Calculated properties

Crystal, Symmetry, Case, Method, Remark, Result
Co2PtPdSi2, "P-4m2, No. 115", "point defect Au_Pd, 1 of 4 replaced", DFT (PBE), -, density of states within about 0.4 eV of the Fermi level 0.470 states/eV per atom
HfTaC2, "R-3m, No. 166", "point defect Sc_Ta, 25% Sc substitution", DFT (PBE), -, density of states within about 0.4 eV of the Fermi level 0.208 states/eV per atom
Si6GeCSn4, "Pm, No. 6", -, r2SCAN meta-GGA, doubtful, density of states within about 0.4 eV of the Fermi level 0.164 states/eV per atom
PbSn2O3, "P2_1/m, No. 11", "point defect Au_Sn (site 2 of 2), 1 of 8 replaced", PBE+D3(BJ), -, density of states within about 0.4 eV of the Fermi level 0.111 states/eV per atom
A15 Mo3Os, "Pm-3n, No. 223", "point defect Au_Os, 1 of 8 replaced", DFT (PBEsol), -, density of states within about 0.4 eV of the Fermi level 0.962 states/eV per atom
PtNi7, "C2/m, No. 12", "point defect Pd_Ni (site 4 of 4), 3.57% Pd substitution", r2SCAN meta-GGA, -, density of states within about 0.4 eV of the Fermi level 1.095 states/eV per atom; spin polarisation near the Fermi level -72.17 %; net spin moment of the cell 21.88 μB; largest spin moment on one atom 0.889 μB
W2MoGeSi5, "P1, No. 1", "point defect Al_Ge, 1 of 4 replaced", r²SCAN+SOC, -, density of states within about 0.4 eV of the Fermi level 0.143 states/eV per atom
NbTi3C4, "Pmmm, No. 47", "point defect B_C (site 2 of 3), 12.5% B substitution", DFT (PBE), -, density of states within about 0.4 eV of the Fermi level 0.219 states/eV per atom
HfTa2C3, "P-3m1, No. 164", -, DFT-LDA, -, density of states within about 0.4 eV of the Fermi level 0.290 states/eV per atom
Ti3SnSe8, "P-3m1, No. 164", -, DFT-LDA, -, density of states within about 0.4 eV of the Fermi level 0.381 states/eV per atom
Hf3Ge2, P4/mbm, -, DFT (PBE), -, density of states within about 0.4 eV of the Fermi level 0.637 states/eV per atom
CuAl3, "C2/m, No. 12", "neutral point defect Cu_Al (next to 9 Al and 3 Cu), simulation box of 48 atoms", vdW-DF-cx, -, density of states within about 0.4 eV of the Fermi level 0.339 states/eV per atom